DFT results

rev-vdW-DF2 run on Mo(N(CH3)2)4* → Mo(N(CH3)2)3* + N(CH3)2* on Al-precovered Mo(321) (5.4 Al nm⁻²), supercell area of 1.67 nm² finished: Mo-N distance in the transition state (breaking bond) = 3.10 Å, magnitude of the transition state's imaginary frequency (rigid slab) = 30 cm-1, net Bader charge on the adsorbate in the transition state = -1.57 e, zero-point correction to the forward barrier = 0.00 eV